First-principles data

Crystal & Space group & System & Method & Remark & Result \\
\hline
ilmenite TiSnO3 & - & - & r2SCAN+U+rVV10 & - & crystal density 4.68 g/cm^3; energy relative to competing phases 30 meV atom⁻¹ \\
Zn3MoN4 & Pmn21 & - & r2SCAN, of the electrons alone, at long wavelengths & - & refractive index 2.654; linear birefringence 0.111 \\
Cs2Pd3S4 & #69 & - & r2SCAN, harmonic & - & r2SCAN wavenumber of the lowest Γ-point optical phonon (negative when imaginary) 48 cm⁻¹; highest q = 0 phonon frequency from the analytic part of the r2SCAN dynamical matrix 355 cm⁻¹; lowest r2SCAN phonon frequency at zone-boundary points q = G/2 (negative if imaginary) 14 cm⁻¹; frequency of the most unstable phonon mode from r2SCAN (negative, or 0 if all modes are stable) 0 cm⁻¹; ω_max (r2SCAN) 355 cm⁻¹; average phonon frequency (r2SCAN) 173 cm⁻¹ \\
Zr3Ta2C5 & #166 & - & Ziman's formula (on r2SCAN's electron-phonon coupling, with PBEsol's spin-orbit correction) & - & r2SCAN phonon-limited temperature coefficient of resistivity α at 300 K with any correction for spin-orbit coupling 0.454 % per K \\
ZrSnSe4 & P-3m1 & (0001) surface & r2SCAN meta-GGA & - & surface energy σ 0.04 J m⁻² \\
Hf4InC2 & Cmcm & - & r2SCAN meta-GGA & - & ρ(300 K) 36.5 micro-ohm cm \\
Cu2CdGeTe3S & #8 & - & HSE06 hybrid DFT & - & calculated electronic band gap 0.76 eV \\
K2Hf2S5 & #12 & wavelength: 850, thickness: 1000, diameter: 20, bias: 1, gap: HSE06, bands: hse06 & AMSET (on HSE06's bands) & - & electron mobility in the photodiode 19.8 cm²/(V s); hole drift mobility in the photodiode 16.7 cm²/(V s) \\
Ag5Au4Zn2 & #10 & - & r2SCAN meta-GGA & - & crystal density 12.85 g/cm^3; energy relative to competing phases 30 meV atom⁻¹; crystal binding energy relative to isolated atoms 2.91 eV per atom; density of states at the Fermi level 0.26 per eV per atom \\
Zr2Cu & #139 & - & r2SCAN, for the best-conducting or the mean polarisation & above a zero of ε1 at 0.90 eV that is too damped to count & lowest plasmon energy (best-conducting or mean polarization) 15.52 eV \\
Rb2OsO2F4 & C2/m & - & rev-vdW-DF2 & - & calculated electronic band gap 1.26 eV \\
NbSi & #63 & - & r2SCAN meta-GGA & - & RMS Fermi velocity v_F,rms 5.85 10⁵ m/s; a-axis plasma energy ħω_p 4.70 eV; plasma energy along the b direction 4.84 eV; plasma frequency for light polarized along c 6.71 eV \\